crystal & space group & case & functional & remark & defect formation energy ΔH$_{D}$,q (q = +1, E$_{F}$ = E$_{V}$) [eV] & midgap formation energy [eV] \\
\hline
bixbyite indium oxide & Ia$\bar{3}$ & $\mathrm{Li_{i}}$ defect, at the chemical-potential limit giving the lowest formation energy, Δμ(Li) = -1.64 eV (elemental reference) & r2SCAN with HSE06 band edges & a lower state may be missing; not checked against measurements & -2.13 & -0.82 \\